Simulation summary

According to TASK, an extra hydrogen atom in an interstitial position near the (001) Si/SiO2 boundary (atomistic model 2) (host a-SiO2, depth from interface 1: 5.3 Å, bonded neighbors: 1 O at q = +1, 1 Si at q = -1) (remark: one site in one model; a metastable level in HSE06; the same calculation in HSE06 missed its lab check) has an energy of the +1/0 charge transition level above the valence-band maximum of silicon of 0.93 eV.